r2SCAN ΔSCF on r2SCAN+rVV10 geometries run on dried amorphous SiO2, with strained, exposed Si and 1.4 free OH per nm², O atom (bonded to C, and to Si of the surface) of intact adsorbed MeCHO, coverage 0.69 per nm² (remark: its lab check passed, but had no case like this; one small patch, and a learned potential made the glass; the surface is metastable, as it has a lower form; at best metastable, as a reacted form is lower; less sure, as electrons probably drifted into a level that the hole pulls down) finished: core-level O 1s binding energy (from the vacuum level of the adsorbate-free surface, calibrated to one measured line) = 540.64 eV, core-level O 1s binding-energy shift (relative to the substrate's own line) = 2.47 eV, final-state (screening) part of the O 1s shift (relative to the substrate's own line) = -0.18 eV
LAK on r2SCAN geometries run on glassy InGaZnO₄, O atom (bonded to 2 In, 1 Ga and 1 Zn; 3.68 Å from the defect) at an O vacancy (charge +2; the missing O was bonded to 1 Ga and 3 Zn; nearest metals Zn at 2.1 Å, Zn at 2.1 Å, Ga at 2.1 Å, Zn at 2.3 Å and Ga at 3.1 Å) (remark: such values missed their lab check; a learned potential made the glass) finished: quadrupole coupling C_Q of ¹⁷O = -3.08 MHz